Calculated properties

Pt-Ni compound PtNi₅ [P4/mmm], (110) facet, slab thickness = 3.6 Å
functional: optPBE-vdW
net moment: 0.66 μB/atom

indium chromium oxide (InCrO₃) [Pnma]
functional: HSE06 hybrid DFT
remark: not the ground state
net moment: 0.60 μB/atom

niobium vanadium selenide (Nb₃VSe₈) [Imm2]
functional: HSE12s
net moment: 0.33 μB/atom

Co-Pt-Ni-Al compound Co₂PtNi₃Al₆, (100) film, t_film ≈ 12 Å, surface ∥ parent {102}_tet, Cu replacing the outermost Co
functional: r2SCAN meta-GGA
net moment: 0.08 μB/atom

VPd5 [Cmmm], (100) surface, 3.8 Å film
functional: DFT-LDA
net moment: 0.17 μB/atom

Cu2ZrF8 [I422], (101) surface, 9.4 Å film
functional: DFT (PBEsol)
net moment: 0.18 μB/atom

Fe-Co-Ni compound FeCoNi₄ [Pmm2], (110) facet, slab thickness = 4.0 Å
functional: r2SCAN meta-GGA
net moment: 1.36 μB/atom

yttrium titanium fluoride (YTiF₆) [Fm3̄m]
functional: HSE06 hybrid DFT
net moment: 0.12 μB/atom

Zr-Co-Ag compound Zr₄CoAg [P4/mmm]
functional: r2SCAN meta-GGA
net moment: 0.17 μB/atom

Cr-Co compound CrCo₂ [Cmcm], (001) facet, slab thickness = 9.8 Å
functional: r2SCAN meta-GGA
remark: doubtful
net moment: 0.27 μB/atom

Ti-In compound Ti₃In₂, (10-11) film, approx. thickness: 8 Å, orientation: {411} (parent cubic basis), substitution: Tl for outermost In
functional: r2SCAN meta-GGA
net moment: 0.65 μB/atom

Cu3Au-type MnNi₃, (311) facet, slab thickness = 6.3 Å
functional: DFT (PBEsol)
net moment: 1.33 μB/atom